Simulation summary

| Formula | Symmetry | Functional | Result |
|---|---|---|---|
| SnPt2Sr2 | Immm, no. 71 | PET-OMat-S (machine-learned potential) | G_H 26.62 GPa; Young's modulus (Voigt–Reuss–Hill average) 69.94 GPa; Voigt-Reuss-Hill Poisson ratio ν_VRH 0.314; polycrystalline longitudinal sound velocity 3.335 km s⁻¹; speed of sound (shear waves, polycrystal) 1.738 km s⁻¹; elastic Debye temperature θ_D 196.0 K |
| Pd5Ru | P-62m, no. 189 | SevenNet-l3i5 (machine-learned potential) | G_H 52.69 GPa; Young's modulus (Voigt–Reuss–Hill average) 145.2 GPa; c11 277.4 GPa; c12 178.6 GPa; c13 141.4 GPa; c33 299.9 GPa |
| ZrSnNa2Se2S2 | P2/m, no. 10 | GGA-PBEsol | G_H 27.20 GPa; Young's modulus (Voigt–Reuss–Hill average) 66.92 GPa; ω_max(Γ) of the simulation cell 266.3 cm-1; E_mix (ref. Na2SnZrSe4 and Na2SnZrS4, both P2/m) 13.27 meV per atom; Voigt-Reuss-Hill Poisson ratio ν_VRH 0.230; polycrystalline longitudinal sound velocity 4.231 km s⁻¹ |
| Al2AuPd3Mg4 | C2, no. 5 | MACE-MPA-0 (machine-learned potential) | G_H 29.94 GPa; Young's modulus (Voigt–Reuss–Hill average) 79.88 GPa; ω_max(Γ) of the simulation cell 347.5 cm-1; E_mix (ref. Mg2Pd2Al and Mg2Au2Al, both Immm) -10.03 meV per atom; Voigt-Reuss-Hill Poisson ratio ν_VRH 0.334; polycrystalline longitudinal sound velocity 4.426 km s⁻¹ |
| ordered ZnS0.8Te0.2 | R3m, no. 160 | SevenNet-0+D3(BJ) (machine-learned potential) | G_H 20.31 GPa; Young's modulus (Voigt–Reuss–Hill average) 55.44 GPa; c11 98.76 GPa; c12 56.69 GPa; c13 47.05 GPa; c33 116.1 GPa |
| Zn5HgSe6 | P3m1, no. 156 | Stillinger-Weber (force field) | G_H 25.70 GPa; Young's modulus (Voigt–Reuss–Hill average) 67.71 GPa; c11 102.5 GPa; c12 46.62 GPa; c13 40.68 GPa; c33 95.80 GPa |
| AlSc2LuN4 | R3m, no. 160 | PET-OMAD-S (machine-learned potential) | G_H 140.2 GPa; Young's modulus (Voigt–Reuss–Hill average) 338.4 GPa; c11 403.1 GPa; c12 105.3 GPa; c13 78.98 GPa; c33 402.3 GPa |
| LaAgZn2 | R3m | MACE-MPA-0 (machine-learned potential) | G_H 20.76 GPa; Young's modulus (Voigt–Reuss–Hill average) 55.68 GPa; c11 92.20 GPa; c12 38.16 GPa; c13 49.46 GPa; c33 68.90 GPa |